Computed values

PET-MAD-S 1.6 (machine-learned potential) predicts that Cd7Se5Te2 (space group R-3m) has an E_form of -0.6 eV per atom.